Simulation summary

near-interface In vacancy at Al₂O₃ on In-terminated InP(001), site 6.5 Å inside InP from interface 1, where the upper (001) face of InP, terminated by cations, meets Al₂O₃, with 4 P nearest neighbours
functional: DFT (r2SCAN)
remark: one site in one model; a metastable level in HSE06; the same calculation in HSE06 missed its lab check
thermodynamic charge-state transition energy (-2/-3) from the valence band top of InP: 0.79 eV

single O vacancy near where HfO₂ meets the In-terminated (001) face of InP, 1.2 Å into the amorphous HfO2 from interface 1, the upper cation-terminated (001) face of InP against HfO2, at a site bonded to 2 Hf + 1 In
functional: DFT (r2SCAN)
remark: one site in one model; a metastable level in HSE06; a nearby site is lower; a lower state of another sort isn't counted; a lower structure may be missing; the same calculation in HSE06 missed its lab check
thermodynamic charge-state transition energy (+2/+1) from the valence band top of InP: 0.82 eV